Calculated properties

r2SCAN run on HfPt3Si4 (space group Pm), +2.4% uniaxial strain along [100], other dimensions held finished: average DOS within approximately ±0.2 eV of the Fermi level = 0.447 states/eV per atom, axial stress under uniaxial loading (tensile positive) = 5.410 GPa